Computed values

crystal	symmetry	functional	bulk modulus [GPa]
merwinite (tricalcium magnesium disilicate)	-	r²SCAN	111
Cu₂₃Yb₆	Fm3̄m, #225	r²SCAN	96
rubidium vanadyl phosphate	P2₁2₁2₁, #19	r2SCAN+U	38
Ca2HfPt4Ge3	P-4m2	r²SCAN	121
SnRh₂BaAs	I4mm, #107	r²SCAN	68
Sn₂Bi₂S₅	P3̄m1, #164	r2SCAN+rVV10	41
CsVO₉S₂	P2₁/c, #14	r²SCAN	24
Fe₂Mn₂V₂GeSi	P4̄m2, #115	r²SCAN	267
LaFe9Si4	I4/mcm	r²SCAN	115
C₄H₆O₆Zn	P2₁/c, #14	r2SCAN+rVV10	42
HfTiAl2	P4/mmm	r²SCAN	118
Mn₈Si	Fmm2, #42	r²SCAN	84